Formula & Symmetry & Method & Result \\
\hline
HgCs$_{2}$SeBr$_{6}$ & I4/mmm, tetragonal & r2SCAN+rVV10 & volume per atom 35.7 A^3/atom \\
C$_{9}$H$_{14}$Br$_{2}$N$_{4}$ & P2$_{1}$/m, monoclinic & r2SCAN+rVV10 & bromine 4p occupation number per atom 5.7; mean energy of the filled bromine 4p states measured from the valence band edge -0.38 eV \\
C$_{20}$H$_{20}$CoN$_{2}$O$_{8}$ & P$\bar{1}$, triclinic & r2SCAN+rVV10 & 45 component of the elastic stiffness tensor in Voigt notation -4.9 GPa; 46 component of the elastic stiffness tensor in Voigt notation -0.9 GPa; 56 component of the elastic stiffness tensor in Voigt notation 0.0 GPa \\
AgAcO$_{2}$ & P6$_{3}$/mmc, hexagonal & HSE06 hybrid DFT & calculated minimum direct band gap 4.10 eV; bandgap calculated with spin–orbit coupling (SOC) 3.77 eV; calculated SOC-corrected minimum direct gap 3.95 eV \\
AlGaIr$_{2}$Ni$_{2}$Ti$_{2}$ & P$\bar{4}$m2, tetragonal & r2SCAN meta-GGA & Im ε$_{inter}$ at ħω = 3 eV 18; Im ε$_{inter}$ at ħω = 5 eV 9.8 \\
sanguite (potassium trichlorocuprate(II)) & - & r2SCAN+U & largest local spin moment inside an integration sphere 0.59 Bohr magnetons; E(best non-AM order) − E(best AM order) -0.5 meV per magnetic atom \\
Mn$_{4}$Ta$_{3}$Hf & P4/mmm, tetragonal & r2SCAN meta-GGA & principal component of the electric field gradient at the hafnium site -5.76 ×10²¹ V/m²; EFG asymmetry parameter η at the Hf site 0.00; Hf quadrupolar coupling magnitude 470 MHz; max. NQR freq. (Hf) 101 MHz \\
C15 Ru$_{2}$La & - & r2SCAN meta-GGA & largest local spin moment inside an integration sphere 0.58 Bohr magnetons \\
Sn$_{5}$TeS$_{4}$ & C2/m, monoclinic & r2SCAN+rVV10 & mean Sn Bader volume 22.9 Å3; mean Te Bader volume 35.5 Å3; mean S Bader volume 26.5 Å3 \\
SnS (tin(II) sulfide) & P6$_{3}$mc, hexagonal & r2SCAN+rVV10 & reflectance at 450 nm 36 %; reflectance at 550 nm 37 %; reflectance at 633 nm 34 %; reflectance at 650 nm 33 % \\
PtGd$_{2}$BaO$_{5}$ & P4/mbm, tetragonal & r2SCAN meta-GGA & principal component of the electric field gradient at the barium site -5.83 ×10²¹ V/m²; EFG asymmetry parameter η at the Ba site 0.00; Ba quadrupolar coupling magnitude 33.2 MHz; max. NQR freq. (Ba) 16.6 MHz; principal component of the electric field gradient at the gadolinium site 10.7 ×10²¹ V/m²; EFG asymmetry parameter η at the Gd site 0.00 \\
Zn$_{2}$CaNa$_{2}$Se$_{4}$ & C2/m, monoclinic & r2SCAN+rVV10 & effective electron mass in the b direction 0.21 m0; electron effective mass at 13° from the normal to the bc plane 0.23 m0; m$_{e}$* at 13° from c 0.26 m0 \\
RbNa2Cd2F7 & I4/mmm & r2SCAN shifted to the HSE06 gap & absorption threshold for vertical transitions at α = 1 μm⁻¹ 6.96 eV; calculated absorption onset relative to the band gap 1.57 eV; absorption threshold for vertical transitions at α = 10 μm⁻¹ 7.31 eV; linear absorption coefficient (direct transitions, 589 nm) 0.00 per μm; theoretical maximum power conversion efficiency of a 0.5 μm thick solar cell from direct absorption 0.0 % \\
C$_{3}$H$_{4}$N$_{6}$O & P2$_{1}$/c, monoclinic & r2SCAN+rVV10 & B/G 2.27; longitudinal acoustic velocity 3.76 km s⁻¹; transverse wave speed c$_{T}$ 1.98 km s⁻¹; Debye-averaged speed of sound 2.21 km s⁻¹; Debye temperature T$_{D}$ 311 K; κ$_{L}$,min 0.96 W/m·K \\
CaMg2Cu2Ge2 & R-3m & r2SCAN meta-GGA & N_3d(E$_{F}$) of Ca in states/(eV·Ca atom) 0.34; N_3d(E$_{F}$) of Cu in states/(eV·Cu atom) 0.063; N_4s(E$_{F}$) of Ge in states/(eV·Ge atom) 0.007; N_4p(E$_{F}$) of Ge in states/(eV·Ge atom) 0.23 \\
Fe$_{2}$CrP$_{3}$O$_{12}$ & R$\bar{3}$c, rhombohedral & HSE06 hybrid DFT & calculated VBM–CBM gap 4.03 eV \\
Ca$_{2}$CuO$_{2}$Cl$_{2}$ (calcium copper oxychloride) & I4/mmm, tetragonal & r2SCAN+U & principal component of the electric field gradient at the chlorine site -0.46 ×10²¹ V/m²; EFG asymmetry parameter η at the Cl site 0.00; Cl quadrupolar coupling magnitude 0.903 MHz; max. NQR freq. (Cl) 0.452 MHz \\
CrTl$_{3}$Rb$_{3}$Br$_{8}$ & C2/m, monoclinic & r2SCAN+U+rVV10 & ΔE$_{f}$ -1.32 eV per atom \\
AgSb2As & P4mm & HSE06 hybrid DFT & calculated VBM–CBM gap 0.00 eV \\
ScSe$_{2}$ & C2/m, monoclinic & r2SCAN meta-GGA & electron effective mass at 19° from the normal to the ab plane 0.31 m0; effective electron mass in the b direction 0.58 m0; effective electron mass at 19° to the a direction 1.2 m0 \\
rhombohedral RbLi₃(NO₃)₄ & R32 & r2SCAN meta-GGA & Li quadrupolar coupling magnitude 0.042 MHz; max. NQR freq. (Li) 0.022 MHz \\
NH$_{5}$FeP$_{3}$O$_{10}$ & C2/c, monoclinic & r2SCAN+U & normalized volume derivative of the magnetic moment, (V/M)(dM/dV) 0.00; bulk modulus under hydrostatic loading 63.6 GPa \\
Sc4Ru2ZnSn & R-3m & r2SCAN meta-GGA & electronic density of states N(E$_{F}$) with SO coupling 0.45 per eV per atom \\
Na2LiCeBr6 & P21/c & r2SCAN+U & splitting between the top valence band and the next same-spin band 0.00 eV; energy separation between the spin-up and spin-down valence-band maxima 1.34 eV \\
GaAg$_{3}$Ba$_{2}$ & Imm2, orthorhombic & r2SCAN meta-GGA & 11 component of the elastic stiffness tensor in Voigt notation 64.2 GPa; 12 component of the elastic stiffness tensor in Voigt notation 22.5 GPa; 13 component of the elastic stiffness tensor in Voigt notation 40.4 GPa; 22 component of the elastic stiffness tensor in Voigt notation 42.4 GPa; 23 component of the elastic stiffness tensor in Voigt notation 26.1 GPa; 33 component of the elastic stiffness tensor in Voigt notation 63.3 GPa \\
Zn$_{4}$Rh$_{5}$Co & P4/mmm, tetragonal & r2SCAN meta-GGA & ΔE$_{f}$ -0.35 eV per atom \\
Sn$_{2}$IrRhCa & P4/nmm, tetragonal & HSE06 hybrid DFT & calculated VBM–CBM gap 0.00 eV \\
SrAgAu2Ge & Imm2 & r2SCAN meta-GGA & C$_{abs}$/V of a small sphere in water (400–700 nm) 23 μm²/μm³; C$_{abs}$/V of a small sphere in water (700–1350 nm) 7.4 μm²/μm³ \\
ZnFeHf$_{2}$ & P4/mmm, tetragonal & r2SCAN meta-GGA & reflectance at 450 nm 48 %; reflectance at 550 nm 44 %; reflectance at 633 nm 46 %; reflectance at 650 nm 46 % \\
YLa$_{4}$Te$_{7}$ & Cm, monoclinic & r2SCAN+rVV10 & plasma frequency ω$_{p}$ 1.67 eV; rms band velocity at the Fermi level 4.76 ×10⁵ m/s; resistivity–mean free path product (ρλ) 85.4 ×10⁻¹⁶ Ω m²; ω$_{p}$,min 0.79 eV; ω$_{p}$,max 2.50 eV; ρ$_{0λ}$ along the best axis 39.3 ×10⁻¹⁶ Ω m² \\
CdSr$_{2}$AsP & Cmc2$_{1}$, orthorhombic & r2SCAN+rVV10 shifted to the HSE06 gap & RI at 589 nm (along a) 3.43; refractive index n$_{b}$ at 589 nm 3.49; refractive index along the c axis at 589 nm 3.38 \\
Al$_{2}$Ga$_{2}$Ce & I4/mmm, tetragonal & r2SCAN meta-GGA & absorptive part ε$_{2}$ of the interband dielectric function averaged from 800 to 2500 nm 38 \\